(112)-oriented Fe₅AlSi₄ surface (P4/mmm, No. 123), non-spin-polarized by r2SCAN meta-GGA => work function φ 4.84 eV
Hf2InN (P63/mmc), temperature: 300, grain: 20, mass of: N, mass: 56.0 by Boltzmann equation in r2SCAN, with N's mass set to 56 => mean relative phonon linewidth at 300 K (BTE, r2SCAN, one element's mass changed) 0.51 %, relative coherence contribution to the lattice thermal conductivity at 300 K (BTE, r2SCAN, one element's mass changed) 0.85 %, relative weight of four-phonon processes in the scattering of heat-conducting phonons at 300 K after changing the mass of one atomic species (r2SCAN Boltzmann transport) 8.9 %, Λ_50 at 300 K (phonon BTE, r2SCAN, mass of one element changed) 29.5 nm
GdCuO₂ (R3̄m, No. 166) by r2SCAN meta-GGA => bulk modulus B_0 123 GPa
HgTeSe2 (P42/ncm), (001) surface by r2SCAN+rVV10 => surface energy γ 0.18 J m-2
Sc₂Mg₂Ti (I4/mmm, No. 139) by r2SCAN meta-GGA => average volume per atom 22.3 Å^3/atom
stannite-type copper iron tin selenide by HSE06 hybrid DFT => calculated electronic band gap 1.03 eV [measured: Cu2FeSnSe4 (stannite, I-42m): optical gap 1.18 eV (approximate, film grown at 400 C, UV-visible spectrophotometry)]
gamma-tricalcium orthophosphate by r2SCAN meta-GGA => calculated electronic band gap 6.30 eV
Hf₂MoAl₃ (R3̄m, No. 166) by r2SCAN meta-GGA => E_form -0.45 eV atom⁻¹